{"compound": "ordered Hf0.25Zr0.75O2", "space_group": "P1, #1", "method": "MACE-MPA-0 (machine-learned potential)", "transverse sound velocity vt of the polycrystalline aggregate [km/s]": 3.499, "Debye temperature from elastic constants [K]": 506.8}